Task: estimate the r²SCAN+rVV10 result for Fm-3m Be2C(111) on R-3m RbTbSe2(0001).
Answer: work of separation 0.186 J/m², shortest distance across 3.37 Å and interface dipole 0.454 eV